Q: What does PBEsol give for Nb3Ta5N12 (space group Pm, #6) (remark: doubtful: the cells may differ in a second way, such as a distortion that only some of them made, so their differences needn't come from the stated change)?
A: The DOS within ~0.4 eV of EF is 0.260 states/eV per atom and the ΔE_mix vs. Pnma Ta2N3 and Pnma Nb2N3 is -3.584 meV per atom.

Q: What does HSE06 give for Ni3ZrHf (space group Cmc2_1, #36)?
A: The DOS within ~0.4 eV of EF is 0.698 states/eV per atom and the ΔE_mix vs. Cmce Zr2Ni3 and Cmce Hf2Ni3 is -0.314 meV per atom.

Task: estimate the r²SCAN result for Lu4Se3S (space group Pm-3m, #221).
Answer: DOS within ~0.4 eV of EF 0.414 states/eV per atom and ΔE_mix vs. Fm-3m LuS and Fm-3m LuSe 20.32 meV per atom

Task: estimate the LDA result for Ge substituting for Fe in cubic perovskite SrFeO3 (space group Pm-3m) (12.5% Ge).
Answer: DOS within ~0.4 eV of EF 0.273 states/eV per atom, spin polarization around the Fermi energy -26.30 %, net spin magnetic moment per cell 24.46 μ_B and highest spin magnetic moment among all atomic sites 2.935 μ_B

Q: What does r²SCAN give for an Al-for-Ni substitution in NiMgSi3 (space group C2/m, #12) (1/10 substitution)?
A: The DOS within ~0.4 eV of EF is 0.233 states/eV per atom.

Q: What does HSE06 give for Hf3Ir5 (space group Pbam)?
A: The DOS within ~0.4 eV of EF is 0.275 states/eV per atom.

Task: estimate the HSE06 result for a Zr-for-Sc substitution (next to 1 As, 3 P and 2 S) in Sc6As2P3S (space group P-1, #2) (1/18 substitution).
Answer: DOS within ~0.4 eV of EF 0.189 states/eV per atom

Task: estimate the HSE06 result for neutral interstitial Hf in Hf2SrN3 (space group Immm, #71) (30-atom supercell).
Answer: DOS within ~0.4 eV of EF 0.203 states/eV per atom

Q: What does r²SCAN give for Pt3Pd2Zn4 (space group P-3m1)?
A: The DOS within ~0.4 eV of EF is 0.290 states/eV per atom.

Q: What does r²SCAN give for a P-for-N substitution (site 2 of 5) in Ti3Hf4C2N5 (space group R3m, #160) (20% P-doped)?
A: The DOS within ~0.4 eV of EF is 0.319 states/eV per atom.

Task: estimate the r²SCAN result for Pd2Ni3Cu2 (space group Cm, #8).
Answer: DOS within ~0.4 eV of EF 0.916 states/eV per atom, spin polarization around the Fermi energy -64.77 %, highest spin magnetic moment among all atomic sites 0.778 μ_B and ΔE_mix vs. C2/m Cu2Pd5 and C2/m Cu2Ni5 17.78 meV per atom

Task: estimate the PBEsol result for a neutral Ru-on-Mn antisite in Ru2MnAs (space group Fm-3m, #225) (32-atom supercell).
Answer: DOS within ~0.4 eV of EF 0.670 states/eV per atom, spin polarization around the Fermi energy 62.76 %, net spin magnetic moment per cell 28.59 μ_B and highest spin magnetic moment among all atomic sites 3.349 μ_B

Task: estimate the r²SCAN+SOC result for neutral interstitial P in Rh2LaP2 (space group P3_221, #154) (30-atom supercell).
Answer: DOS within ~0.4 eV of EF 0.446 states/eV per atom

Q: What does PBEsol give for a neutral Cu-on-Au antisite (10-fold site) in Cu2Au10Ca (space group P-1, #2) (26-atom supercell)?
A: The DOS within ~0.4 eV of EF is 0.283 states/eV per atom.

Q: What does rev-vdW-DF2 give for a Zr-for-Ti substitution in NbTiPb2O6 (space group P4/mmm, #123) (1/4 substitution)?
A: The DOS within ~0.4 eV of EF is 0.298 states/eV per atom.

Task: estimate the LDA result for a neutral Te monovacancy (site 1 of 3) in TaZrSeTe3 (space group P3m1, #156) (24-atom supercell).
Answer: DOS within ~0.4 eV of EF 0.390 states/eV per atom